First-principles data

We ran r2SCAN+SOC on Pb2AlTaO6 (P4/mmm) (remark: doubtful) and found that its average electron effective mass is 0.44 m₀.
When C28H30O2S2 (P-1) (at 3 GPa) is calculated with rVV10 (remark: doubtful: the cell isn't fully relaxed), the average electron effective mass is 1.18 m₀.
When LiCuZnHfS4 (P222) (-2% uniaxial strain along [010]) is calculated with r2SCAN, the average electron effective mass is 0.52 m₀.
We ran MGGAC on monoclinic C2H4P4 (Cc) (remark: doubtful) and found that its average electron effective mass is 1.73 m₀.
When monoclinic KTlO (C2/m) ([100] axis strained uniaxially by +1.6%) is calculated with PBEsol, the average electron effective mass is 0.39 m₀.
When tetragonal nickel tantalate (P-421m) is calculated with PBEsol (remark: doubtful), the average electron effective mass is 5.74 m₀.
We ran r2SCAN+D3(BJ) on Ni2In-type barium fluoride (P = 16 GPa) and found that its average electron effective mass is 0.53 m₀.
When triclinic C30H36Br2N2O4 (P-1) (P = 0.5 GPa) is calculated with HISS, the average electron effective mass is 3.27 m₀.
We ran HSEsol on WO3 (Pbcn) and found that its average electron effective mass is 0.40 m₀. In the lab, WO3 (P21/c) shows an electron mass of 0.9 m_e (298 K, approximate value).
When tetragonal Al4SnSiSe2 (I-4) is calculated with mBJ, the average electron effective mass is 0.40 m₀.
We ran AM05 on delafossite copper gallium oxide ([11-20] axis strained uniaxially by -0.75%) and found that its average electron effective mass is 0.45 m₀.
We ran PBEsol+D3 on ilmenite-type zinc metasilicate ((10-10) biaxial strain, ε = -1%) and found that its average electron effective mass is 0.34 m₀.